[DFT (PBEsol)] majindeite (Mg2Mo3O8), neutral point defect Va_O (next to 1 Mg and 2 Mo), 26-atom simulation cell: average outward displacement of the defect's nearest neighbors = 0.154 Å, max. displacement of host atoms = 0.261 Å
[r2SCAN meta-GGA] Hf3Ge3N8 (space group Imm2, No. 44), neutral point defect Va_N (next to 3 Ge and 1 Hf), 28-atom simulation cell: average outward displacement of the defect's nearest neighbors = 0.031 Å, max. displacement of host atoms = 0.173 Å
[r2SCAN meta-GGA] BiAs (space group R3m, No. 160), neutral point defect Va_As, 32-atom simulation cell: average outward displacement of the defect's nearest neighbors = -0.152 Å, max. displacement of host atoms = 0.153 Å
[DFT (PBEsol)] Hf4C3N (space group R-3m, No. 166), neutral point defect Va_C (site 1 of 2), 32-atom simulation cell: average outward displacement of the defect's nearest neighbors = 0.062 Å, max. displacement of host atoms = 0.073 Å
[DFT (PBE)] ZrTiSi2 (space group Pmn21), neutral Ti vacancy, 32-atom cell: average outward displacement of the defect's nearest neighbors = -0.070 Å, max. displacement of host atoms = 0.122 Å
[DFT (PBEsol)] AlBN2 (space group P3m1, No. 156), neutral point defect Va_Al, 36-atom simulation cell, -1% equibiaxial strain parallel to (0001): average outward displacement of the defect's nearest neighbors = -0.004 Å, max. displacement of host atoms = 0.170 Å
[DFT (PBEsol)] ZrTi3O8 (space group Pm), neutral O vacancy (site 7 of 8), 24-atom cell: average outward displacement of the defect's nearest neighbors = -0.049 Å, max. displacement of host atoms = 0.166 Å
[DFT (PBEsol)] Co3NiSi8 (space group Pmmm, No. 47), neutral point defect Va_Co (site 1 of 2), 24-atom simulation cell: average outward displacement of the defect's nearest neighbors = -0.069 Å, max. displacement of host atoms = 0.110 Å
[DFT (PBEsol)] MnFeCo3Ni3 (space group R-3m), neutral Fe-on-Co antisite, 32-atom cell: average outward displacement of the defect's nearest neighbors = 0.010 Å, max. displacement of host atoms = 0.034 Å
[r2SCAN+D3(BJ)] Bi2Sb2Se3Te3 (space group Cm, No. 8), neutral point defect Va_Sb (site 2 of 2), 30-atom simulation cell: average outward displacement of the defect's nearest neighbors = 0.018 Å, max. displacement of host atoms = 0.188 Å
[DFT (PBE)] zinc-blende GaSb (space group F-43m), neutral Ga-on-Sb antisite, 32-atom cell: average outward displacement of the defect's nearest neighbors = -0.175 Å, max. displacement of host atoms = 0.175 Å
[DFT (PBE)] ScBAs2 (space group Cm, No. 8), neutral point defect Va_Sc (12-fold site), 36-atom simulation cell: average outward displacement of the defect's nearest neighbors = 0.019 Å, max. displacement of host atoms = 0.157 Å
[DFT (PBEsol)] GaBPAs (space group R3m, No. 160), neutral point defect Ga_As, 28-atom simulation cell: average outward displacement of the defect's nearest neighbors = -0.051 Å, max. displacement of host atoms = 0.296 Å
[r2SCAN meta-GGA] HfTi7Si8 (space group Pm, No. 6), neutral point defect Va_Ti (site 6 of 7), 32-atom simulation cell: average outward displacement of the defect's nearest neighbors = -0.059 Å, max. displacement of host atoms = 0.117 Å
[DFT (PBEsol)] CsKMnH6 (space group F-43m), neutral Cs vacancy, 36-atom cell: average outward displacement of the defect's nearest neighbors = 0.041 Å, max. displacement of host atoms = 0.102 Å
[DFT (PBE)] MoCoSi (space group F-43m, No. 216), neutral point defect Va_Si, 24-atom simulation cell: average outward displacement of the defect's nearest neighbors = 0.060 Å, max. displacement of host atoms = 0.068 Å
[DFT (PBEsol)] SnGe3Si2N8 (space group Pm, No. 6), neutral point defect Sn_Si (site 1 of 2), 28-atom simulation cell: average outward displacement of the defect's nearest neighbors = 0.209 Å, max. displacement of host atoms = 0.460 Å
[PBE+D3(BJ)] NbSSe (space group P-6m2, No. 187), neutral point defect Va_S, 24-atom simulation cell: average outward displacement of the defect's nearest neighbors = 0.157 Å, max. displacement of host atoms = 0.446 Å
[r2SCAN meta-GGA] Cr4S3Se3 (space group R3), neutral Cr vacancy (site 2 of 4), 30-atom cell: average outward displacement of the defect's nearest neighbors = -0.003 Å, max. displacement of host atoms = 0.188 Å
[DFT (PBE)] MgZnO2 (space group R-3m), neutral Mg-on-Zn antisite, 28-atom cell: average outward displacement of the defect's nearest neighbors = -0.029 Å, max. displacement of host atoms = 0.029 Å
[DFT (PBE)] Zn2SiO4 phase II, neutral point defect Va_Si, 28-atom simulation cell: average outward displacement of the defect's nearest neighbors = 0.205 Å, max. displacement of host atoms = 0.382 Å
[DFT (PBEsol)] Nb4BCP2 (space group P-3m1, No. 164), neutral point defect C_P, 32-atom simulation cell: average outward displacement of the defect's nearest neighbors = -0.117 Å, max. displacement of host atoms = 0.119 Å
[DFT (PBEsol)] Sn3Si5 (space group P1, No. 1), neutral point defect Si_Sn (next to 2 Si and 2 Sn), 32-atom simulation cell: average outward displacement of the defect's nearest neighbors = -0.182 Å, max. displacement of host atoms = 0.192 Å
[PBE+D3(BJ)] MoVS3Te (space group P3m1, No. 156), neutral point defect Te_S (site 3 of 3), 24-atom simulation cell: average outward displacement of the defect's nearest neighbors = 0.110 Å, max. displacement of host atoms = 0.111 Å